Compound  Case  Theory  Remark  Solute binding energy relative to a substitutional site in bulk Cu, negative if bound [eV]
In at the fcc Cu Σ7 (321)[-111] symmetric tilt GB  substituting on the most open Cu site, one solute atom per 0.96 nm²  DFT (r2SCAN)  this method missed its lab check  -0.77